Calculated properties

* C11b Ti2Pd, (001)-oriented surface: RPBE adsorption energy of C by RPBE 0.212 eV, adsorption energy of CH3 by RPBE 0.65 eV, adsorption energy of C less that of CH3 by RPBE -0.44 eV
* ScZrOs2 (space group Fm-3m), (311) surface: r²SCAN surface energy 2.49 J/m²
* Ge3TeSe2 (space group P3m1), (11-20)-oriented surface: r²SCAN+rVV10 (remark: a learned potential puts a cut that couldn't be used 0.07 J/m² lower) semilocal electron affinity 4.19 eV, semilocal ionisation energy 4.69 eV
* LuMnRu (space group Imma): r²SCAN bulk modulus 123 GPa